Calculated properties

Task: estimate the rev-vdW-DF2//r2SCAN+rVV10 result for the reaction O-H* + Hf(NMe2)4 → O-Hf(NMe2)3* + HNMe2 (Hf(NMe2)4 = tetrakis(dimethylamido)hafnium) at a full inhibitor layer of acetic acid (bound by AcOH + OH* → C2H3O2* + H2O; 3.4 per nm²), less one molecule per cell, on a-SiO₂ with an OH site density of 4.1 sites/nm² (1.45 nm² periodic slab model) (remark: not checked against measurements; from a constrained structure, not a true saddle; one patch of a glass that a learned potential made; the slab has a lower form).
Answer: ETS − E(separated reactants) -0.72 eV and barrier height measured from the adsorbed state 0.05 eV